Task: estimate the PET-OMAD-S (machine-learned potential) result for SnGePb6 (space group P-42m).
Answer: formation enthalpy 0.24 eV per atom

Q: What does r2SCAN+rVV10 give for Ga2Ni3Sc (space group P63/mmc)?
A: The formation enthalpy is -0.57 eV per atom.

Q: What does HSE06 hybrid DFT give for W4Pt5Cu (space group P4/mmm) (remark: doubtful: it includes the strain energy of another functional's geometry)?
A: The formation enthalpy is -0.23 eV per atom.

Task: estimate the PET-MAD-S 1.6 (machine-learned potential) result for Mo2Ta3 (space group I4/mmm).
Answer: formation enthalpy -0.20 eV per atom

Task: estimate the HSE06 hybrid DFT result for Sn2SiTe2SeS (space group Cm).
Answer: formation enthalpy -0.27 eV per atom

Q: What does HSE06 hybrid DFT give for GaCuNiLa (space group R3m) (remark: doubtful: it includes the strain energy of another functional's geometry)?
A: The formation enthalpy is -0.45 eV per atom.

Task: estimate the HSE06 hybrid DFT result for ZnIrSr2 (space group R3m) (remark: doubtful: it includes the strain energy of another functional's geometry).
Answer: formation enthalpy -0.30 eV per atom

Task: estimate the r2SCAN meta-GGA result for Cs2Br2Cl3F (space group P3m1).
Answer: formation enthalpy -1.41 eV per atom